Simulation summary

Cd3Zn3S4Se2 (P3m1); r2SCAN meta-GGA; me* 0.15 m₀
InSc2BN4 (Pm, #6); r2SCAN meta-GGA; me* 0.21 m₀
SnHgAg2S2Se2 (C2, #5); HLE17; me* 0.11 m₀
VSc2PO8 (I-4m2, #119); LDA+U; me* 1.57 m₀
TaCa2NO3 (Cmcm, #63); WC; me* 0.27 m₀
Sr3STe2 (I4/mmm, #139); HSE06 hybrid DFT; me* 0.35 m₀
SrRuCdH6 (Cm); r2SCAN meta-GGA (remark: doubtful); me* 0.84 m₀
ordered AlAs0.5Sb0.5 (P-4m2, #115); SCAN; me* 0.17 m₀
ZnCdCaO3 (P2_1/m, #11); r2SCAN meta-GGA; me* 0.26 m₀
KNa5H4F2 (Cmmm); DFT (PBEsol); me* 1.09 m₀
RbCdPO4 (I-4); DFT (PBEsol); me* 0.54 m₀
ordered Bi2Te1.5S1.5 (Pmn2_1, #31); DFT-LDA (remark: doubtful); me* 0.26 m₀
Ge2PtSe5S (Cm, #8); r2SCAN+rVV10; me* 0.38 m₀
Zn2PAt (I-42d, #122); DFT (PBEsol); me* 0.09 m₀
AgC2N3 (Cmcm, #63); MS1; me* 0.41 m₀
VAlSr2O6 (Fm-3m, #225); r2SCAN meta-GGA (remark: doubtful); me* 1.32 m₀
ordered Rb0.5Li0.5Cl (P4/nmm, #129); DFT (PBEsol); me* 0.42 m₀
ordered Sc0.5Ga0.25Al0.25N (C2/m, #12); MS0 (remark: doubtful); me* 0.47 m₀
Zn2SiO4 (I-42m, #121); rSCAN; me* 0.37 m₀
CdHgBe4S6 (P3m1); MGGAC; me* 0.60 m₀
Co3K2CsSe6 (C2/m, #12); DFT (PBEsol) (remark: doubtful); me* 0.31 m₀
Sr2LaNbO6 (C2/m); BEEF-vdW (remark: doubtful); me* 1.07 m₀
ordered Ca2MgS0.5Se2.5 (C2/m, #12); HLE17 (remark: doubtful); me* 0.55 m₀
Ga7P2As5 (R3m, #160); HISS; me* 0.13 m₀
BSi2P (I-42d, #122); HSE06 hybrid DFT; me* 0.29 m₀
Li3PSe4 (I-42m, #121); DFT (PBEsol); me* 1.07 m₀
In2ZnSeS3 (Cm, #8); r2SCAN meta-GGA; me* 0.19 m₀
Al2SSe2 (C2/m, #12); rMGGAC; me* 0.54 m₀
MgAl2SiO6 (R-3); SCAN+rVV10; me* 0.40 m₀
Ag2Ba2SeTeCl2 (P4mm, #99); HISS+SOC; me* 0.29 m₀
ordered Rb0.5Na0.5MgP (P4mm, #99); BEEF-vdW; me* 0.19 m₀
TaAg3Se4 (P-43m, #215); optB88-vdW; me* 0.42 m₀